First-principles data

1. a-InGaZnO4 (low density, 4.75 g/cc), In atom (bonded to 6 O at 2.12 to 2.41 Å), quenched structure 5, no defects: HSE06 on r2SCAN geometries (remark: such values missed their lab check, which had only other elements; a learned potential made the glass) QCC C_Q for In-115 141 MHz